Calculated properties

The reaction C6H4N3* + H2O → benzotriazole + OH* at a full inhibitor layer of benzotriazole (bound by benzotriazole + NH2* → C6H4N3* + NH3; 3.4 per nm²) on a-Si<sub>3</sub>N<sub>4</sub> with 4.3 NH<sub>2</sub>/nm² and 4.3 NH/nm² (1.16 nm² periodic slab, gas held at 10 Pa) was studied in transition-state theory on rev-vdW-DF2//r2SCAN+rVV10 (remark: r2SCAN+rVV10 missed its lab check on layers' densities and losses; its edge-sharing tetrahedra may be unusually reactive; one patch of a glass that a learned potential made; the loss may only thin the layer; the saddle covers only part of the step; the slab has a lower form; the top comes before the co-reactant splits), where its log10(net TOF / s⁻¹) at 150 °C, without competing reactions equals -14.4, its log10(net TOF / s⁻¹) at 250 °C, without competing reactions equals -11.7, its log10(net TOF / s⁻¹) at 350 °C, without competing reactions equals -9.8 and its log10(net TOF / s⁻¹) at 450 °C, without competing reactions equals -8.4.
The reaction SnCl4 → SnCl3* + Cl* on non-crystalline Al<sub>2</sub>O<sub>3</sub> with 7.2 surface OH groups per square nanometer (1.11 nm² periodic slab, gas held at 10 Pa) was studied in transition-state theory on r2SCAN+rVV10 (remark: this method missed its lab check on sticking probabilities; one patch of a glass that a learned potential made; other bonds change too; the product can fall back, so it assumes a further step that takes 1 s; the slab has a lower form; with estimated vibrations), where its log10(net TOF / s⁻¹) at 150 °C, without competing reactions equals -5.9, its log10(net TOF / s⁻¹) at 250 °C, without competing reactions equals -5.2, its log10(net TOF / s⁻¹) at 350 °C, without competing reactions equals -6.1 and its log10(net TOF / s⁻¹) at 450 °C, without competing reactions equals -7.3.
The reaction O-[C2H6ClSi]* + HfCl4 → O-HfCl3* + [C2H6ClSi]Cl at a full inhibitor layer of dichlorodimethylsilane (bound by SiMe2Cl2 + H* → SiC2H6Cl* + HCl; 2.8 per nm²) on non-crystalline SiO<sub>2</sub> with 4.1 surface OH groups per square nanometer (1.45 nm² periodic slab, gas held at 10 Pa) was studied in transition-state theory on optB88-vdW//r2SCAN+rVV10 (remark: not checked against measurements; one patch of a glass that a learned potential made; the slab has a lower form; with estimated vibrations), where its log10(net TOF / s⁻¹) at 150 °C, without competing reactions equals -16.1, its log10(net TOF / s⁻¹) at 250 °C, without competing reactions equals -13.2 and its log10(net TOF / s⁻¹) at 350 °C, without competing reactions equals -11.2.
The reaction ZrCl4 → ZrCl3* + Cl* at a full inhibitor layer of butanethiol (bound by BuSH → C4H9* + S* + ½ H2; 2.7 per nm²), less one molecule per cell, on clean tungsten (110) surface (1.48 nm² periodic slab, gas held at 10 Pa) was studied in transition-state theory on r2SCAN+rVV10 (remark: not checked against measurements; no saddle was found; the product can fall back, so it assumes a further step that takes 1 s; the products lie above the transition state; with estimated vibrations), where its log10(net TOF / s⁻¹) at 150 °C, without competing reactions equals -1.6, its log10(net TOF / s⁻¹) at 250 °C, without competing reactions equals -1.3 and its log10(net TOF / s⁻¹) at 350 °C, without competing reactions equals -1.1.
The reaction O-[C3H9Si]* + Hf(NMe2)4 → O-Hf(NMe2)3* + [C3H9Si]NMe2 (Hf(NMe2)4 = tetrakis(dimethylamido)hafnium) at a full inhibitor layer of methoxytrimethylsilane (bound by SiMe3(OMe) + H* → SiC3H9* + CH4O; 2.5 per nm²) on non-crystalline HfO<sub>2</sub> with 6.7 surface OH groups per square nanometer (1.19 nm² periodic slab, gas held at 10 Pa) was studied in transition-state theory on rev-vdW-DF2//r2SCAN+rVV10 (remark: not checked against measurements; an unconfirmed saddle; one patch of a glass that a learned potential made; other bonds change too; with estimated vibrations), where its log10(net TOF / s⁻¹) at 150 °C, without competing reactions equals -22.9, its log10(net TOF / s⁻¹) at 250 °C, without competing reactions equals -20.0 and its log10(net TOF / s⁻¹) at 350 °C, without competing reactions equals -18.1.
Within transition-state theory on optB88-vdW//r2SCAN+rVV10, the reaction RuO4 → RuO4* (between the inhibitors) at a full inhibitor layer of hexafluoroacetylacetone (enol) (bound by Hhfac → C5HO2F6* + ½ H2; 2.5 per nm²) on clean ruthenium (0001) surface (1.57 nm² periodic slab, gas held at 10 Pa) (remark: not checked against measurements; from a constrained structure, not a true saddle; the top may be a constrained point on the way into the layer; with estimated vibrations) is found to have a log10(net TOF / s⁻¹) at 150 °C, without competing reactions of -2.7, a log10(net TOF / s⁻¹) at 250 °C, without competing reactions of -2.1 and a log10(net TOF / s⁻¹) at 350 °C, without competing reactions of -1.6.